[PBEsol on HSE06 geometries] 3C-carborundum, Pt_{Si} center, 3C polytype, charge 0, spin 1, about Cs symmetry, nucleus: C with 4 Si at 1.88 to 1.89 Å, 4.78 Å from the atom with the most spin, mean of 4 alike (remark: the ground state is unsure): carbon-13 contact hyperfine coupling = 11.0 MHz, anisotropic ¹³C HFC A_aniso (A∥ = A_iso + 2A_aniso) = 1.41 MHz, local spin population from Voronoi analysis = 0.028 electrons
[DD-PBE0 on HSE06 geometries] cubic diamond (carbon), Sn_{C}-Mg_{C}, charge -1, spin 1/2, about C1 symmetry, nucleus: C with 3 C at 1.49 to 1.53 Å and 1 Mg at 2.00 Å, 2.14 Å from the atom with the most spin: carbon-13 contact hyperfine coupling = 165 MHz, anisotropic ¹³C HFC A_aniso (A∥ = A_iso + 2A_aniso) = 34.7 MHz, local spin population from Voronoi analysis = 0.294 electrons
[DD-PBE0 on HSE06 geometries] α-aluminum(III) oxide [R-3c], F_{O}-C_{Al}, charge +3, spin 1/2, about C1 symmetry, nucleus: C with 3 O at 1.29 to 1.30 Å, part of the defect, 2.85 Å from the atom with the most spin: carbon-13 contact hyperfine coupling = -0.06 MHz, anisotropic ¹³C HFC A_aniso (A∥ = A_iso + 2A_aniso) = 0.85 MHz, local spin population from Voronoi analysis = 0.001 electrons
[DFT-HSE06] ferroelectric orthorhombic hafnium(IV) oxide, Va_{O}-C_{O}, charge +3, spin 1/2, on the O site with 3 Hf at a mean 2.10 Å and the O site with 4 Hf at a mean 2.18 Å, about C1 symmetry, nucleus: C with 1 O at 1.40 Å and 3 Hf at 2.20 to 2.50 Å, part of the defect and with the most spin (remark: the electron may be partly the host's own): carbon-13 contact hyperfine coupling = 59.7 MHz, anisotropic ¹³C HFC A_aniso (A∥ = A_iso + 2A_aniso) = 61.8 MHz, local spin population from Voronoi analysis = 0.657 electrons, local s-channel spin population (PAW-sphere projection) = 0.020 electrons, integrated p spin density inside the atomic PAW sphere = 0.333 electrons